Computed values

Formula & Space group & Method & Remark & Mixing enthalpy with respect to I4/mmm Ir4CuGa3 and I4/mmm Ir4CuAl3 [meV per atom] \\
\hline
Ir4CuAlGa2 & No. 38 & HISS & doubtful: it includes the strain energy of another functional's geometry & 2.931 \\